Crystal, Functional, Nuclear memories per centre, Ramsey time T2* [µs], Hahn-echo time T2 [ms]
NV⁻ in diamond ([¹³C] = 2.2%), VASP (PBE) and PyCCE, 0.651, 1.33, 0.462